Within HISS, TbAgTe2(1 0 0) (space group #113) (slab thickness = 3.5 Å) (remark: not the ground state) is found to have a magnetic moment of 1.50 μ_B/atom.
Within vdW-DF-cx, CaFePN(1 0 0) (space group #129) (slab thickness = 7.3 Å) is found to have a magnetic moment of 0.14 μ_B/atom.
Within BLYP, CaMnFeSi2 (space group #119) is found to have a magnetic moment of 0.67 μ_B/atom.
Hf2TiVTe8 (space group #12) was studied in HSE06+D3(BJ), where its magnetic moment equals 0.14 μ_B/atom.